Computed values

1. unsupported (111) nanosheet comprising 5 cationic layers of orthorhombic Pca21-ZrO2, Ps along c, 1 × (NH2⁻ on the + face, H⁺ on the − face) adsorbed per cell of area 46 Å²: r2SCAN+rVV10 (remark: not checked against measurements) mean distance from NH2 to its 2 neighboring cations at the surface with positive polarization charge 2.33 Å, avg. Bader partial charge of NH2 (bound to 2 cations, positive polar surface) -0.61 e, average bond length of 2-fold coordinated O at the positive polar surface 2.02 Å, mean Bader charge of 2-coordinate oxygen at the positively polarised face -1.28 e, average bond length of 3-fold coordinated O at the positive polar surface 2.19 Å, mean Bader charge of 3-coordinate oxygen at the positively polarised face -1.33 e